formula	case	functional	transverse strain in the plane [%]
SnGeBi4Te8	2D slab, +2% uniaxial strain along a shortest lattice vector	PBEsol	-0.488